Simulation summary

Task: estimate the r²SCAN result for Cr substituting for Fe in Fe2Co4InAl (R-3m) (25% Cr) (remark: doubtful: the average over energy may be far from the value at the Fermi level itself, and can even change the other way).
Answer: D(E) averaged from about 0.4 eV below to about 0.4 eV above E_F 0.488 states/eV per atom and spin polarisation near the Fermi level 5.82 %

Q: What does r2SCAN+rVV10 give for Nb substituting for W (next to 1 As, 5 I and 2 W) in WAsI (Pm) (12.5% Nb) (remark: doubtful: the cells may differ in a second way, such as a distortion that only some of them made, so their differences needn't come from the stated change)?
A: The D(E) averaged from about 0.4 eV below to about 0.4 eV above E_F is 0.385 states/eV per atom.

Q: What does r²SCAN give for Si_In (next to 1 As and 5 P) in In3P2As (I4/mmm, no. 139) (1 in 15)?
A: The D(E) averaged from about 0.4 eV below to about 0.4 eV above E_F is 0.387 states/eV per atom.

Task: estimate the WC+SOC result for Ag3Sn (P-6m2).
Answer: D(E) averaged from about 0.4 eV below to about 0.4 eV above E_F 0.281 states/eV per atom

Task: estimate the RPBE result for NbZrPbBaO6 (I4/mmm, no. 139).
Answer: D(E) averaged from about 0.4 eV below to about 0.4 eV above E_F 0.259 states/eV per atom

Q: What does rSCAN give for Zr3CP (R3c, no. 161)?
A: The D(E) averaged from about 0.4 eV below to about 0.4 eV above E_F is 0.569 states/eV per atom.

Task: estimate the optB88-vdW result for Pd_Ni (next to 1 Ge, 6 Ni and 6 Si) in ordered NiGe0.25Si0.75 (R3, no. 146) (25% Pd).
Answer: D(E) averaged from about 0.4 eV below to about 0.4 eV above E_F 0.393 states/eV per atom

Task: estimate the r²SCAN result for Ti2WAl9 (P4/mmm).
Answer: D(E) averaged from about 0.4 eV below to about 0.4 eV above E_F 0.551 states/eV per atom

Q: What does revPBE give for Sr2HfNbO6 (strontium hafnium niobium oxide) (P4/mmm, no. 123)?
A: The D(E) averaged from about 0.4 eV below to about 0.4 eV above E_F is 0.249 states/eV per atom.

Q: What does SCAN give for P_Se in a sheet of NbSSe (25% P)?
A: The D(E) averaged from about 0.4 eV below to about 0.4 eV above E_F is 0.610 states/eV per atom.

Task: estimate the PBEsol result for Au5CuSn6 intermetallic (C2/m, no. 12).
Answer: D(E) averaged from about 0.4 eV below to about 0.4 eV above E_F 0.398 states/eV per atom

Q: What does rev-vdW-DF2 give for neutral Sc_i in ScAgGe (scandium silver germanide) (P31m, no. 157) (27-atom cell) (remark: doubtful: a label or description may not fit the structure that was computed)?
A: The D(E) averaged from about 0.4 eV below to about 0.4 eV above E_F is 0.454 states/eV per atom.

Q: What does PBE give for neutral Vac_Fe in B27 FeB (32-atom cell)?
A: The D(E) averaged from about 0.4 eV below to about 0.4 eV above E_F is 0.729 states/eV per atom, the spin polarisation near the Fermi level is -54.87 %, the total magnetic moment per cell is 16.78 μ_B and the maximum site-projected spin moment is 1.502 μ_B.

Task: estimate the GFN1-xTB (tight binding) result for P_S (next to 3 Mo) in TiMoS4 (titanium molybdenum sulfide) (P-6m2, no. 187) (1 in 16) (remark: doubtful: it relaxed to a cell whose proportions differ from the given one's by over 8%).
Answer: D(E) averaged from about 0.4 eV below to about 0.4 eV above E_F 0.670 states/eV per atom

Q: What does PBEsol give for Pd substituting for Cu (12-fold site) in Cu2Sb (P4/nmm) (1 in 16)?
A: The D(E) averaged from about 0.4 eV below to about 0.4 eV above E_F is 0.313 states/eV per atom.

Q: What does r²SCAN give for Hf_Zr (site 2 of 3) in Zr10AlGaSn6 intermetallic (P-31m, no. 162) (5% Hf)?
A: The D(E) averaged from about 0.4 eV below to about 0.4 eV above E_F is 0.588 states/eV per atom.